{"compound": "Al5Sb3Te3", "space_group": "No. 8", "method": "the study of doping limits (r2SCAN+rVV10, against HSE06's band edges)", "p-type doping limit relative to the valence band maximum [eV]": 0.71, "n-type pinning energy below the CBM [eV]": 0.39, "lesser of the p-type doping limit above E_V and the n-type doping limit below E_C [eV]": 0.39}
{"compound": "NaSrAs (sodium strontium arsenide)", "space_group": "No. 189", "method": "r2SCAN", "modulus of rigidity (G) [GPa]": 29, "Young's modulus of elasticity [GPa]": 69}
{"compound": "RhSnS", "space_group": "P21/c", "method": "r2SCAN", "atomic volume [A^3/atom]": 18.7}
{"compound": "Nb5In", "space_group": "P4/mmm", "method": "r2SCAN", "net magnetic moment μ [Bohr magnetons per atom]": 0.00}
{"compound": "vanthoffite-type Na6Fe(SO4)4", "method": "r2SCAN+rVV10", "atomic volume [A^3/atom]": 12.1}
{"compound": "Ag-Au-In compound Ag2Au2In", "space_group": "No. 15", "system": "(111) surface plane", "method": "r2SCAN", "surface energy γ [J/m²]": 0.87}
{"compound": "Cu-Pd-Ga compound Cu2PdGa", "space_group": "No. 123", "method": "r2SCAN+rVV10", "atomic volume [A^3/atom]": 12.8}
{"compound": "Al2Se2S", "space_group": "No. 44", "method": "r2SCAN", "net magnetic moment μ [Bohr magnetons per atom]": 0.00}
{"compound": "La2Ni2Ge (lanthanum nickel germanide)", "space_group": "No. 71", "system": "compare: mixture", "method": "RPBE against the same mixture relaxed again", "E_RPBE(compound) − E_RPBE(competing-phase mixture) [meV atom⁻¹]": 18}
{"compound": "Fe6Co", "space_group": "R-3m", "system": "(02-21) surface", "method": "r2SCAN", "surface energy γ [J/m²]": 2.72}
{"compound": "PbBi6Te10 (lead bismuth telluride)", "space_group": "No. 166", "method": "HSE06", "calculated minimum direct band gap [eV]": 0.84, "bandgap calculated with spin–orbit coupling (SOC) [eV]": 0.10}
{"compound": "alpha-GaF3", "method": "r2SCAN+U", "net magnetic moment μ [Bohr magnetons per atom]": 0.00}
{"compound": "Al2O3 (aluminum oxide)", "space_group": "No. 9", "method": "r2SCAN+rVV10", "K_0 [GPa]": 81, "experimental value": "Al2O3 (R-3c): bulk modulus 252 GPa (300 K, isothermal, isotropic average from single-crystal moduli)"}
{"compound": "Ag2GeSeS2", "space_group": "No. 36", "system": "(100) surface plane", "method": "r2SCAN", "IP [eV]": 5.73}
{"compound": "ZnAlON", "space_group": "No. 29", "method": "TASK", "TASK-calculated energy separation between the lowest direct gap and the fundamental gap [eV]": 0.00}
{"compound": "Tb2HfAl9", "space_group": "P4/mmm", "system": "(112) surface", "method": "r2SCAN", "electron work function [eV]": 4.02}